First-principles data

| Compound | Symmetry | Theory | Density of states at the Fermi energy [per eV per atom] |
|---|---|---|---|
| Tl3Ce2MnS6 | C2/m | r²SCAN+rVV10 | 0.93 |